Simulation summary

PBEsol on rescaled r2SCAN geometries run on indium phosphide in No. 216, cleavage fracture on (100) planes, split across an interplanar gap of 1.48 Å, exposing phosphorus on one face and indium on the opposite face (remark: not checked against measurements; may be of another magnetic state) finished: peak traction (in rigid separation, estimated at r2SCAN's peak opening) = 22.8 GPa